DFT results

* ScTi3 (Cmcm): LDA density of states within about 0.2 eV of the Fermi level 0.943 states/eV per atom
* cubic TaAlCu4 (#216): LDA (remark: doubtful: it includes the strain energy of another functional's geometry) energy of formation 0.0 eV per atom
* tetragonal ScIn4N5 (#119): PET-MAD-S 1.6 (machine-learned potential) energy of formation -0.5 eV per atom
* tetragonal ZnIn2Te4 (zinc indium telluride) (#82): PBEsol lattice constant a 6.104 Å, lattice constant c 12.31 Å, density 5.832 g/cm³, mean distance to the nearest neighbour 2.696 Å, mean distance from In to its 4 nearest neighbours 2.810 Å [experiment: a = 6.122, c = 12.24 Å (defect chalcopyrite, 298 K), density 5.83 g/cm³ (defect chalcopyrite)]
* trigonal Li2H6PtO6 (#147): MACE-MPA-0+D3(BJ) (machine-learned potential) (remark: without LO-TO splitting) top optical phonon 3297 cm⁻¹
* LaSc2Ga3 (P4/mmm): HSE06 density of states within about 0.2 eV of the Fermi level 0.365 states/eV per atom, shear modulus (Hill average) 41.93 GPa, Young's modulus (Hill average) 105.2 GPa, elastic constant C11 97.03 GPa, elastic constant C12 60.73 GPa, elastic constant C13 53.87 GPa
* VFe5 (Cmmm): PBEsol energy of formation 0.0 eV per atom
* LaMn2AlGaC (P4mm): PBEsol transverse speed of sound in a polycrystal 3.904 km/s, elastic Debye temperature 525.8 K